First-principles data

Formula	Symmetry	Case	Theory	Remark	Result
calcium fluoride	Fm$\bar{3}$m, cubic	substitutional Ga on the Ca site, using elemental reference phases for the atomic chemical potentials	hybrid DFT (HSE06)	not checked against measurements	formation energy in the -3 charge state with the Fermi level at the valence band maximum 30.99 eV; formation energy in the -4 charge state with the Fermi level at the valence band maximum 40.39 eV
Hf$_{0.5}$Zr$_{0.5}$O$_{2}$ on Si(001) with an interfacial SiO$_{2}$ layer	-	Si atom (bonded to 3 O at 1.62 to 1.65 Å and 1 Si at 2.42 Å; 1.6 Å from the defect's centre; 2.6 Å into the amorphous SiO2 from the Si/SiO2 interface at the channel's lower face) at an O vacancy (charge 0; 2.3 Å into the amorphous SiO2 from the SiO2/Hf0.5Zr0.5O2 interface nearest the channel's lower face) in a stack	r2SCAN ΔSCF on HSE06 geometries	atoms' shifts narrowly missed their lab check; one small model of the interface; includes a wider rearrangement of the stack; the frozen core made Si's shifts 12% too large in test molecules	defect-induced shift in the Si 2p binding energy of the same atom -0.98 eV
amorphous InGaZnO_x (In/Ga/Zn molar ratio 1/1/4)	-	O atom (bonded to 1 In and 3 Zn; 3.00 Å from the defect) at an O vacancy holding two H (charge 0; as two H on metals; the missing O was bonded to 2 In and 2 Zn; nearest metals In at 2.0 Å, Zn at 2.1 Å, Zn at 2.2 Å, In at 2.9 Å and Ga at 3.1 Å)	DFT (r2SCAN)	such values missed their lab check; a learned potential made the glass	nuclear quadrupole coupling constant C_Q of ¹⁷O 1.96 MHz; electric field gradient asymmetry parameter 0.77
perovskite BaTiO3 with 4 K for Ba and 4 Ta for Ti in 8 formula units	-	one quasi-random cell, stress-free, space group Cc, pseudocubic axes a ≤ b ≤ c	r2SCAN+rVV10	not checked against measurements; includes local shifts around the defects	average Ti polar off-centering along a 0.035 angstrom; mean Ti polar displacement along the b axis 0.117 angstrom; avg. Ti polar shift ∥ c 0.117 angstrom
clean cobalt (0001) surface	-	ordered monolayer of the alkyne C12H5F17 (R-C≡CH → RCC* + ½ H2, R = 1H,1H,2H,2H-perfluorodecyl), surface density 3.81 molecules per nm², 2 in each cell	optB88-vdW on rev-vdW-DF2 geometries	not checked against measurements; noisy by about 0.05 eV	work function of the bare surface 5.24 eV
Si dangling bond backed by three C near the nitrided SiO$_{2}$/4H-SiC interface on the polar faces	-	0.7 Å into the 4H-SiC from interface 1, the Si face, (0001), of 4H-SiC against nitrided SiO2, total charge 0, reaction: Si-H + HF → Si-F + H2	RPBE	one path at one site in one model; the products have a lower arrangement; not checked against measurements	product-state energy referenced to the isolated neutral passivated defect and gaseous HF -0.40 eV
one B atom on free-standing h-BN monolayer with a four-atom pore (one N plus its three neighbours removed) lined by 6 substitutional O	-	-	HSE06-D3(BJ) on r2SCAN+rVV10 geometries	r2SCAN+rVV10 missed the one such barrier measured; the top is that of leaving the landing site, not of the opening itself; changing places with one of the sheet's atoms may be far easier; partly strain, at r2SCAN+rVV10's lattice constant	ΔE‡ for passage through the sheet (from the landing site) 2.33 eV; TS energy for crossing the sheet (free-atom reference) -0.10 eV; penetration TS energy referenced to an adatom on the defect-free sheet 0.49 eV
the reaction Ni(tmeda)Cl* → NiCl* + tmeda* on Ni(111)	-	tmeda: tetramethylethylenediamine	r2SCAN+rVV10//rev-vdW-DF2	this method puts whole depositions too far uphill	reaction energy for separately adsorbed reactants and products 0.85 eV
amorphous In-Zn oxide (In:Zn = 1:5)	-	O atom (bonded to 1 In and 3 Zn; to 1 In and 4 Zn without the defect; 2.90 Å from the defect) at interstitial H (charge -1; as H on metal; nearest metals Zn at 1.6 Å, Zn at 1.7 Å, Zn at 2.9 Å, Zn at 3.2 Å and Zn at 3.2 Å)	HSE06 on r2SCAN geometries	such values missed their lab check; a learned potential made the glass; usually not the lowest form at this charge; includes a lasting rearrangement of the glass	nuclear quadrupole coupling constant C_Q of ¹⁷O 1.85 MHz
m-hafnium oxide	-	defect pair of H in an interstitial position and substitutional Ti on the Hf site, μ$_{tot}$(q = +1) = 0 μB, μ$_{tot}$(q = 0) = 1 μB, q = +1 in a metastable atomic configuration	DFT (r2SCAN)	such values missed their lab check	reorganisation energy λ for q = +1, starting at the q = 0 equilibrium geometry 0.92 eV; Huang–Rhys factor in charge state +1, starting from the geometry of charge state 0 17; effective vibrational energy ħΩ of the charge +1 state along the +1/0 configuration coordinate 46 meV; reorganisation energy λ for q = 0, starting at the q = +1 equilibrium geometry 0.92 eV; Huang–Rhys factor in charge state 0, starting from the geometry of charge state +1 18; effective vibrational energy ħΩ of the charge 0 state along the +1/0 configuration coordinate 44 meV
molybdenum disilicide	I4/mmm, tetragonal	Pd diffusing by the vacancy mechanism, Si-substitutional, in a pair with V_Si, rich limits at Δμ$_{i}$ = 0 or zero vacancy formation energy, whichever is reached first, without other compounds	optB86b-vdW on r2SCAN geometries	the same calculation in r2SCAN missed its lab check; may not be converged with the cell's size; an upper bound; diffusion in real samples may be far faster	activation energy for diffusion including vacancy formation in the molybdenum-rich limit 2.36 eV; activation energy for diffusion including vacancy formation in the silicon-rich limit 3.04 eV
bare Ta(110) surface	-	surface Ta atom (bonded to 10 Ta, and to Cl and Al of the adsorbate; 0.1 Å above the adsorbate-free surface's top heavy atom; one of 2 alike) beside the adsorbed product of the step AlCl3 → AlCl2* + Cl*, coverage 0.81 × 10¹⁴ cm⁻²	r2SCAN+rVV10	the product may have lower forms	smallest bond length d(Ta–Ta) 2.80 angstrom; largest bonded Ta–Ta distance 3.32 angstrom; d(Ta–Cl_ads) 2.67 angstrom; d(Ta–Al_ads) 3.05 angstrom
C substituting for O, with H added, near the a-Al$_{2}$O$_{3}$/a-InGaZnO$_{4}$ interface	-	0.1 Å from interface 2 on the amorphous InGaZnO$_{4}$ side	HISS	one site in one model; a metastable level in HSE06; the passivant doesn't stay bonded at the defect; an unsure charge correction; its depth differs with its charge; the same calculation in HSE06 missed its lab check	defect level (+2/+1) above E$_{V}$ of a-InGaZnO$_{4}$ 2.29 eV
bixbyite yttrium oxide	-	defect pair of substitutional Hf on the Y site and substitutional Ca on the Y site, charge +1, spin 1/2, on the Y site with 6 O at a mean 2.28 Å and the Y site with 6 O at a mean 2.28 Å, about C1 symmetry, nucleus: O with 4 Y at 2.26 to 2.35 Å, 2.83 Å from the atom with the most spin	PBEsol on HSE06 geometries	-	isotropic ¹⁷O hyperfine constant A$_{iso}$ -5.00 MHz; axial component of the ¹⁷O hyperfine tensor, (A∥ − A$_{iso}$)/2 -15.0 MHz; ¹⁷O C$_{Q}$ -1.79 MHz; ∫(ρ↑ − ρ↓) dV over the atom's Voronoi cell 0.100 electrons
amorphous InGaZnO_x (In/Ga/Zn molar ratio 4/1/1)	-	O atom (neighbours Ga at 1.83 Å (which has 4 O), In at 2.05 Å (5 O), In at 2.14 Å (5 O); 2.46 Å from the defect) at an O vacancy holding one H (charge +1; as H on metal; the missing O was bonded to 2 In and 1 Ga; nearest metals Ga at 1.7 Å, In at 2.4 Å, In at 2.6 Å, In at 3.3 Å and In at 3.6 Å)	HSE06 on r2SCAN geometries	such values missed their lab check; a learned potential made the glass	nuclear quadrupole coupling constant C_Q of ¹⁷O 5.23 MHz; electric field gradient asymmetry parameter 0.31
added Mo atom in a-Sc$_{2}$O$_{3}$	-	midgap Fermi level	DD-PBE0 on r2SCAN geometries	not checked against measurements; a learned potential made the glass	stable charge state q 4 e